GaAlSbBi (P3m1) by PET-OMat-S (machine-learned potential) => B<sub>0</sub> 40 GPa
CuAu-I ordered InGaAs2 (P-4m2) by DFT (LDA) => B<sub>0</sub> 67 GPa